Simulation summary

formula	symmetry	system	functional	remark	result
NbAu2	I4/mmm, #139	neutral gold-site vacancy (V_Au), supercell of 27 atoms	DFT-LDA	-	density of states within about 0.4 eV of the Fermi energy 0.739 states/eV per atom
CsCl-type neptunium monotelluride	-	tellurium-site phosphorus (P_Te), site fraction 1/16	GGA-PBEsol	-	unit-cell parameter a 3.674 Å; average of the 8 shortest interatomic distances from the doping site 3.023 Å; volumetric strain based on volume per atom -1.662 %
ordered Ba0.5Sr0.5Cl2(11-20)	R-3m, #166	5.0 Å thick layer	PBEsol+D3(BJ)	-	IP 6.6 eV
Hf3Se	Cmcm	(110) surface, 10.1 Å film	vdW-DF-cx	doubtful: it includes the strain energy of another functional's geometry	surface energy γ 2.0 J/m2
Sc5Bi4Se	-	(001)-oriented slab, slab thickness of about 15 Å, indexed in the ordered cell, Bi atoms nearest the surface replaced with Sb	r2SCAN meta-GGA	-	density of states within about 0.2 eV of the Fermi energy 0.247 states/eV per atom
HfIrSn	F-43m, #216	-	r2SCAN meta-GGA	-	density of states within about 0.2 eV of the Fermi energy 1.210 states/eV per atom; average v_F 2.835 10⁵ m/s
MgMnP	P4/nmm, #129	magnesium-site lead (Pb_Mg), site fraction 1/8	GGA-PBEsol	-	density of states within about 0.4 eV of the Fermi energy 0.620 states/eV per atom; spin polarisation near the Fermi level -21.90 %; net μ_spin per cell 9.195 μB; maximum atom-resolved spin moment 1.547 μB
Sc6PtCu5(010)	Cmmm, #65	20.5 Å thick layer	r2SCAN meta-GGA	-	surface energy γ 1.4 J/m2
TaW5	C2/m, #12	neutral tungsten-site vacancy (V_W) (site 3 of 3), supercell of 36 atoms	r2SCAN meta-GGA	-	mean outward NN displacement Δr around the defect -0.046 Å; displacement d_max of the most displaced host atom 0.075 Å
ordered CdS0.6Se0.4	Cm, #8	sulfur-site arsenic (As_S) (site 1 of 2), site fraction 1/9	r2SCAN meta-GGA	-	unit-cell parameter a 7.342 Å; cell length b 21.27 Å; lattice parameter c 4.236 Å; average of the 4 shortest interatomic distances from the doping site 2.589 Å; volumetric strain based on volume per atom 0.711 %
ordered Zr0.25Ti0.75CoGe	Cm, #8	-	GGA-PBEsol	-	cell volume per atom 14 Å^3/atom
cubic Rb3Bi(110)	-	12.6 Å thick layer	HSE06 hybrid DFT	-	conduction band minimum below the vacuum level 2.2 eV
Ti5Pt3	Cmmm	neutral Ti vacancy (site 1 of 3), 32-atom cell	r²SCAN+SOC	-	density of states within about 0.4 eV of the Fermi energy 1.175 states/eV per atom
CsMnBiCl6	P312, #149	-	rVV10+U	-	maximum atom-resolved spin moment 4.601 μB
MnFeB8	P2/m, #10	-	HSE06 hybrid DFT	-	bulk elastic modulus 292 GPa
CaCu2In	Pmma	neutral In vacancy, 32-atom cell	r2SCAN meta-GGA	-	density of states within about 0.4 eV of the Fermi energy 0.415 states/eV per atom
Mo2Ga2C	P6_3/mmc, #194	molybdenum-site palladium (Pd_Mo), site fraction 1/16	HSE06 hybrid DFT	-	energy of substitution 0.5 eV
Mg2LaZn4(100)	I4/mmm, #139	3.5 Å thick layer	r²SCAN+SOC	-	surface energy γ 1.1 J/m2
SrTlO2Br	P2_1/m, #11	-	GGA-PBEsol	without LO-TO splitting	highest-frequency Γ mode without LO–TO splitting 579 cm^-1
TaSn3S8	P2/m	neutral Cu interstitial, 24-atom cell	DFT-LDA	-	density of states within about 0.4 eV of the Fermi energy 0.198 states/eV per atom
ordered K0.8Na0.2At	R-3m, #166	-	PET-MAD-S 1.6 (machine-learned potential)	-	Hill shear modulus 3.52 GPa; VRH Young's modulus 9.50 GPa; c11 15.00 GPa; c12 6.92 GPa; c13 9.55 GPa; c33 13.73 GPa
Ni6Ag2CoCu3Sn4	Cm, #8	-	r2SCAN meta-GGA	-	density of states within about 0.4 eV of the Fermi energy 0.546 states/eV per atom; spin polarisation near the Fermi level -11.02 %; maximum atom-resolved spin moment 1.836 μB
CuCNS	P6_3mc, #186	copper-site tantalum (Ta_Cu), site fraction 1/8	AM05+U	doubtful: differences from other cells or methods may come from unequal k-meshes, smearings or other settings	maximum atom-resolved spin moment 0.767 μB
NbFeNiGa(100)	I-4m2, #119	3.8 Å thick layer	GGA-PBEsol	-	surface energy γ 2.3 J/m2